DFT results

We ran DFT-LDA on ordered Sn0.5Ge0.5 in I-4m2, #119 (+1% equibiaxial strain in (110)) and found that its theoretical band gap is 0.00 eV.